{"formula": "RbCmP4O12", "sg": "C2/c", "xc": "r2SCAN meta-GGA", "local magnetic moment on Cm [Bohr magnetons]": 6.53}
{"formula": "AuFe2Rh", "sg": "P4/mmm, no. 123", "xc": "r2SCAN meta-GGA", "m(Fe) [Bohr magnetons]": 3.26, "m(Rh) [Bohr magnetons]": 0.81, "m(Au) [Bohr magnetons]": 0.15}